Mg2Fe3Ge (R-3m); DFT-PBE; mean atomic volume 14.4 Å3/atom
KPd2Tl (P63/mmc); DFT-r2SCAN; formation energy per atom -0.20 eV per atom
NiFe2SnS6 (P-3m1); DFT-r2SCAN; mean atomic volume 20.7 Å3/atom
Cs2O (P-62m); DFT-PBE; ρ 4.79 g/cm³; E_compound − E_competing phases 120 meV/atom; crystal binding energy relative to isolated atoms 2.38 eV per atom; vs experiment: Cs2O (R-3m): cohesive energy 723 kJ/mol (atomization energy of the solid, per formula unit); Cs2O (anti-CdCl2 type, R-3m): density 4.71 g/cm³ (powder, calculated from measured lattice constants, X-ray density)